We ran LAK ΔSCF on r2SCAN geometries on an O atom (neighbours Zn at 2.04 Å (which has 4 O), In at 2.08 Å (5 O), Zn at 2.09 Å (4 O), In at 2.11 Å (5 O); 2.75 Å from the defect) at an O vacancy (charge 0; the missing O was bonded to 2 In and 1 Zn; nearest metals Zn at 1.7 Å, In at 1.8 Å, In at 2.2 Å, Zn at 2.7 Å and Zn at 3.1 Å) in am-InGaZnO4 (remark: not checked against measurements; a learned potential made the glass) and found that its oxygen 1s core-level binding energy minus its mean value in the film without defects is -0.43 eV.
We ran PBEsol on r2SCAN geometries on In on Al's site at the top of the slip by 1/6[11-2] on (111) in Al [Fm-3m] (remark: not checked against measurements) and found that its E_seg at the site nearest the fault plane, negative for binding is -0.097 eV.
When monoclinic P21/c HfO2 with 3.12% cation-site Pb doping and 1.56% of O sites vacant for charge compensation (stress-free, Hf31PbO63 SQS supercell, one configuration) is calculated with HSE06 on r2SCAN+rVV10 geometries (remark: not checked against measurements), the computed band gap E_g (counting any defect levels) is 4.13 eV.
When Mo migration by the vacancy mechanism in TaSi2 [P6222] (on Ta's site, paired with a vacancy of Ta) is calculated with RPBE on r2SCAN geometries (remark: not checked against measurements; an upper bound; a lower path may be missing; activation energies built on it missed their lab check), the migration barrier E_m (∥ [001]) is 5.46 eV, the upper bound on the migration barrier for three-dimensional diffusion is 5.54 eV and the peak energy of the highest impurity–vacancy exchange step, measured from the most strongly bound impurity–vacancy pair is 5.33 eV.
We ran r2SCAN+rVV10 on a surface N atom (bonded to 3 Si, and to Hf of the adsorbate; 1.5 Å below the adsorbate-free surface's top heavy atom) beside intact adsorbed HfBr4 on amorphous Si3N4 with areal densities of 4.3 × 10¹⁴ NH2/cm² and 4.3 × 10¹⁴ NH/cm² (0.86 nm⁻² coverage) (remark: one small patch, and a learned potential made the glass; the surface is metastable, as it has a lower form; at best metastable, as a reacted form is lower) and found that its min. N-Si bond distance is 1.80 Å, its distance from N to its farthest bonded Si neighbor is 1.86 Å and its N–Hf bond length to the adsorbate is 2.32 Å.
We ran DFT-PBEsol on the band of the O-H stretch of hydrogen-bonded OH bonded to Si (one mode per cell) at the reacting site before the step O-H* + Si(nPr)(OMe)3 → O-Si(nPr)(OMe)2* + MeOH on amorphous SiO2 surface model (OH coverage = 4.1 nm⁻²) (computational cell 1.5 nm² in area) (remark: not checked against measurements; one small patch, and a learned potential made the glass) and found that its I_IR per cell (E ⊥ surface) is 12 km/mol.
We ran DFT-r2SCAN on HfO2 in the polar orthorhombic Pca2_1 structure with Y replacing 3.12% and Gd replacing 3.12% of the cations, charge-balanced by vacancies on 1.56% of the O sites (σ = 0, one Hf30YGdO63 SQS supercell, coherent polarization reversal with polar/spacer layer exchange) (remark: not checked against measurements) and found that its end-point energy difference of the switching path (final minus initial) at fixed dopant arrangement is 16.1 meV per formula unit and its half the switched polarization along c is 46.8 μC/cm2.
When gaseous SiH3F⁺ (doublet, in loosely held pieces, cation of: fluorosilane) is calculated with ωB97X-D3(BJ), the maximum Hirshfeld spin population on a single H atom is 0.13 and the unpaired spin population on fluorine from Hirshfeld analysis is 0.07.
When an O atom (bonded to 3 In and 1 Zn; 3.00 Å from the defect) at an O vacancy holding one H (charge +1; as H on metal; the missing O was bonded to 2 In and 2 Ga; nearest metals In at 2.0 Å, Ga at 2.3 Å, In at 2.3 Å, Ga at 2.4 Å and In at 2.9 Å) in amorphous 3:2:1 indium-gallium-zinc oxide is calculated with LAK on r2SCAN geometries (remark: such values missed their lab check; a learned potential made the glass), the C_Q (e²qQ/h) of ¹⁷O is -2.41 MHz.
When the reaction CHCH2CH2C* → CCH2CH2C* + H* on Ru(0001) is calculated with harmonic transition-state theory on optB88-vdW//rev-vdW-DF2 (remark: the same calculation in rev-vdW-DF2 missed its lab check on barriers), the 200 °C forward rate constant, log10(k/s⁻¹) is 12.4, the 300 °C forward rate constant, log10(k/s⁻¹) is 12.6, the 400 °C forward rate constant, log10(k/s⁻¹) is 12.7 and the log10(k_rev/s⁻¹) at 300 °C, per site at unit coverages is 8.1.
When the C_Si–Cr_i center in diamond cubic Si [Fd-3m] (charge 0, spin 2, about Cs symmetry, nucleus: Si with 1 C at 1.94 Å, 3 Si at 2.33 to 2.48 Å and 1 Cr at 2.56 Å, 2.56 Å from the atom with the most spin, mean of 2 alike) is calculated with DFT-HSE06, the Voronoi atomic spin population ρ is 0.034 electrons, the s-orbital spin population in the atom's PAW sphere is -0.002 electrons and the integrated d spin density inside the atomic PAW sphere is 0.007 electrons.
We ran r2SCAN+rVV10 on the Si-terminated fluorite CoSi2(111) / one sheet of h-BN / Si-terminated fluorite CoSi2(111) junction (listed from the bottom up, matched at 4:9:4 surface cells, close-packed rows parallel, the two leads twinned, taking the sheet's zigzag rows) (remark: an idealized interface) and found that its interlayer spacing (between the lower CoSi2 and the h-BN) is 3.35 Å, its shortest Si-B distance (between the lower CoSi2 and the h-BN) is 3.41 Å and its shortest Si-N distance (between the lower CoSi2 and the h-BN) is 3.40 Å.
We ran rev-vdW-DF2 on the TaF5/NiAl(110) adsorption system with a bare substrate (intact molecule, surface coverage 1.08 nm^-2) (remark: the same calculation in r2SCAN+rVV10 missed its lab check; counts from the monomer, though the vapour can be largely dimers) and found that its adsorption energy E_ads (negative = exothermic) is -1.39 eV.
We ran DFT-r2SCAN on F_i in ZrN [Fm-3m] (most favorable position, F surrounded by 4 Zr and 4 N atoms) (remark: rough, from a coarse k-mesh) and found that its Ω_rel is 11.0 Å3.
When the gas-phase dissociative ionization e⁻ + MoCl3(OiPr) → MoCl3⁺ + OiPr + 2 e⁻ is calculated with r2SCAN-D4//ωB97X-D3(BJ) (remark: not checked against measurements), the thermochemical onset at 0 K is 12.26 eV.
We ran optB88-vdW//rev-vdW-DF2 on the reaction W((CH3)3CN)2(CH3NCH2)(N(CH3)2)* → W((CH3)3CN)2(N(CH3)2)* + CH3NCH2* on Si-terminated tetragonal WSi2(112) (remark: this method puts whole depositions too far uphill; the surface itself rearranges) and found that its ΔE of reaction with adsorbates at infinite separation is -0.82 eV.
When Va_As in cubic BAs [F-43m] (most stable configuration of each charge state) is calculated with DFT-HSE06 (remark: the same atoms are lower as another defect; not checked against measurements), the shift of the defect formation energy on -1.5% hydrostatic volume change, q = +1, Fermi level pinned at the valence band maximum is -24 meV, the shift of the defect formation energy on +1.5% hydrostatic volume change, q = +1, Fermi level pinned at the valence band maximum is 9 meV, the strain-induced change in formation energy of the defect in charge state +1 with the Fermi level at the valence band maximum, most favourable orientation, (001) biaxial strain of -2% is 1 meV, the strain-induced change in formation energy of the defect in charge state +1 with the Fermi level at the valence band maximum, most favourable orientation, (001) biaxial strain of +2% is 163 meV, the change in defect formation energy at -1% strain under uniaxial stress along [110] for charge state +1, most favorable orientation, Fermi level at the VBM is 53 meV and the change in defect formation energy at +1% strain under uniaxial stress along [110] for charge state +1, most favorable orientation, Fermi level at the VBM is 47 meV.
When one Xe atom in organosilicate glass (SiCOH) with one methyl group to three Si (modelled as Si30C10O55H30) (at one cell's bottleneck, centred 1.43 Å from the nearest atom of the undisturbed glass, closest contact Xe to H 2.93 Å, at the transition state) is calculated with r2SCAN+rVV10 (remark: the glass is a bond-switching model; the top is approximate, as no saddle converged), the Xe Bader charge is 0.03 e, the maximum host-atom displacement is 1.70 Å and the glass strain energy is 0.29 eV.
When the gas-phase dissociative ionization e⁻ + SeO2Cl2 → SeOCl2 + O⁺ + 2 e⁻ is calculated with B2GP-PLYP-D3(BJ)//ωB97X-D3(BJ) (remark: not checked against measurements), the thermochemical onset at 0 K is 15.78 eV.
When CH3C(CH2)(CH3)N ligand transfer from adsorbed Mo(CH3C(CH2)(CH3)N)((CH3)3CN) to the Mo(321) surface leaving adsorbed Mo((CH3)3CN) is calculated with rev-vdW-DF2 (remark: this method missed its lab check), the E_a from the adsorbed reactant is 1.45 eV.
We ran PBEsol + Landauer transport on the Σ99 (557)[1-10] symmetric tilt grain boundary in rock-salt TiN (remark: the same calculation in r2SCAN missed its lab check on pure metals' clean boundaries) and found that its ASR (area-specific resistance) is 0.933 fΩ m², its mean electron reflectance is 55.0 % and its Landauer–Büttiker conductance per unit area is 0.5897 ×10¹⁵ S/m².
When an isolated slab with 8 metal-atom layers built from bulk ferroelectric Pca21 HfO2 in the (001) orientation (polarization along c, per 26 Å² cell: 2 H2O on each side, 1 H⁺ removed from the positive side and added to the negative side) is calculated with HSE06 on r2SCAN+rVV10 geometries (remark: not checked against measurements; sensitive to the arrangement of H; the k-mesh can miss a band edge), the ionization energy at the positive polar face is 6.78 eV, the ionization energy of the negative polar surface is 5.69 eV, the E_ea (positively polarised face) is 1.76 eV, the electron affinity of the negative polar surface is 0.67 eV and the computed band gap E_g (counting any surface states) is 5.02 eV.
When Ta solute substituting for Ir at the edge dislocation with Burgers vector 1/2⟨110⟩ in Ir [Fm-3m] (dislocation with b = 1/2⟨110⟩ lying along ⟨112⟩ in the (111) slip plane, defect–image distance 9.4 Å along the line) is calculated with DFT-PBEsol, the nearest-neighbor distance of Ta at the dislocation core is 2.59 Å, the q_Löwdin(Ta) at the dislocation core is 0.15 e, the distance from the dislocation core center to the most stable site is 1.8 Å and the excess Voronoi cell volume at its preferred segregation site in the solute-free core is 6.6 %.
We ran B3LYP-D4/C-PCM on the third transition state in the aqueous cleavage of the Al-O bond of Al(OH)2(H2O)-OSi(OH)3 (a cluster model of a silicate of Al) by H2PO4⁻ (3 further explicit waters, etchant at 1 mol/L, a path on which the metal first binds the new group; at this point: Al-O breaks) and found that its Al–O_LG distance (LG: leaving group) is 2.597 Å and its imaginary frequency magnitude is 87 cm⁻¹.
We ran rev-vdW-DF2 on Al(C2H5)2Cl adsorbed on Al/Sc-terminated Al3Sc(111) and found that its shortest bond from adsorbate Al to surface Al is 2.89 Å, its shortest Al–Sc bond length between adsorbate and surface is 3.23 Å, its shortest Cl–Sc bond length between adsorbate and surface is 2.55 Å, its adsorbate Al–C bond length is 2.00 Å, its C–C bond distance in the adsorbate is 1.53 Å and its adsorbate Al–Cl bond length is 2.30 Å.
We ran DFT-r2SCAN on an O atom (bonded to 1 In, 2 Ga and 1 Zn; 3.41 Å from the defect) at interstitial H (charge +1; as a hydroxyl; nearest metals Zn at 2.5 Å, Ga at 2.5 Å, In at 2.6 Å, In at 2.8 Å and In at 2.9 Å) in amorphous In-Ga-Zn oxide (In:Ga:Zn = 3:1:2) (remark: not checked against measurements; a learned potential made the glass; without the cell's charged background, about 0.2 eV higher per unit of positive charge; with the core hole its sign may differ) and found that its initial-state O 1s core-level binding energy shift relative to the O average in the defect-free film is 0.54 eV and its initial-state ΔBE(O 1s) vs. the same atom without the defect is 0.13 eV.
We ran PBEsol (partly with r2SCAN force constants) + T-matrix and Boltzmann transport on oxygen vacancies in B4 ZnO (q = +2, without phonon-carrier scattering, orientational average) (remark: the same calculation in r2SCAN missed its lab check on dopants that give free carriers; the defect's scattering is probably a little low; a lower structure may have been missed; this charge state may not be the stable one) and found that its k_L (300 K, defect conc. 1e17 cm⁻³) is 46.3 W m-1 K-1, its k_L (300 K, defect conc. 1e18 cm⁻³) is 45.6 W m-1 K-1, its lattice thermal conductivity at 300 K for a defect concentration of 1 × 10¹⁹ cm⁻³ is 41.0 W m-1 K-1, its κ_latt(300 K) at a defect concentration of 1×10²⁰ cm⁻³ is 26.6 W m-1 K-1 and its lattice thermal conductivity at 300 K for a defect concentration of 1 × 10²¹ cm⁻³ is 10.4 W m-1 K-1.
We ran DFT-r2SCAN on an In atom (with a share of the trapped electrons; neighbours O at 2.06, 2.07, 2.26 and 2.32 Å; nearest metal In at 2.92 Å; 5.35 Å from the defect) at interstitial H (charge -1; as a hydroxyl; nearest metals In at 2.5 Å, In at 2.6 Å, In at 2.6 Å, Ga at 2.9 Å and In at 3.0 Å) in amorphous 1:2:1 indium-gallium-zinc oxide (remark: a learned potential made the glass; it may ionize in a larger cell; metals trap two of the electrons, and in HSE06 such forms are almost never as stable as charge +1; includes a lasting rearrangement of the glass) and found that its additional s electron count in the atom's sphere compared with its defect-free value is 0.11.
When SiH2F_ads → SiHF_ads + H_ads on silicon-terminated NbSi2(10-12) is calculated with harmonic transition-state theory on RPBE//rev-vdW-DF2 (remark: the surface itself rearranges; further bonds break past the saddle), the log10(k_rev/s⁻¹) at 300 °C, per site at unit coverages is 9.8.
When complex formation in water (C3H4O4 + [Hf(OH)6]²⁻ → [Hf(C3H2O4)(OH)4]²⁻ + 2 H2O) (ligand, in any protonation state: malonate) is calculated with PBE0-D3(BJ)/SMD//B3LYP-D4 with 12 explicit outer waters (remark: not checked against measurements, and ωB97M-V/SMD's mean absolute error on binding constants is 1.8 log units; a structure keeps a stray imaginary mode), the base-10 logarithm of the equilibrium constant at 25 °C is 15.9.
When the reaction O-H* + HfCp2Cl2 → O-Hf(C5H5)Cl2* + CpH (HfCp2Cl2 = dichlorobis(cyclopentadienyl)hafnium) on hydroxylated monoclinic ZrO2(-111), with 4.5 bridging OH per nm² (1.33 nm² cell) is calculated with ωB97M-V//r2SCAN+rVV10 (remark: not checked against measurements; other bonds change too; the gaseous product is hardly bound there), the reaction energy to the adsorbed products, relative to the separated reactants is -0.92 eV.
We ran r2SCAN+rVV10 on the reaction [C2H5O]* + Mo(cht)(CO)3 → [C2H5O]Mo(cht)(CO)2* + CO (Mo(cht)(CO)3 = tricarbonyl(cycloheptatriene)molybdenum) at a full inhibitor layer of ethanol (bound by EtOH + OH* → C2H5O* + H2O; 5.4 per nm²) on amorphous Al2O3 with 7.2 OH per nm² (1.11 nm² cell) (remark: not checked against measurements; a spectator ligand has slipped on or left its metal; an unconfirmed saddle; one patch of a glass that a learned potential made; the slab has a lower form) and found that its E_TS relative to the separated reactants is 1.77 eV and its activation barrier from the adsorbed state is 2.45 eV.